crystal & symmetry & theory & formation energy referenced to the C2/m phases of CdSr4O5 and CdCa4O5 [meV per atom] \\
\hline
CdSr3CaO5 & Cm & r2SCAN & 14.74 \\